Computed values

Li2PbGeTeS2Se (Cm, No. 8); MACE-MPA-0 (machine-learned potential) (remark: doubtful: the cell and its end members may not have kept one structure); mixing energy relative to Li2PbGeS3Se and Li2PbGeTe3Se in the Cm structure 15.17 meV per atom